Simulation summary

amorphous InGaZnO4 (a-InGaZnO4), O atom (bonded to 2 Ga and 2 Zn at 1.84 to 2.29 Å), defect-free, quenched sample 6
functional: r2SCAN with semicore states
remark: such values missed their lab check; a learned potential made the glass
quadrupole coupling C_Q of ¹⁷O: -2.82 MHz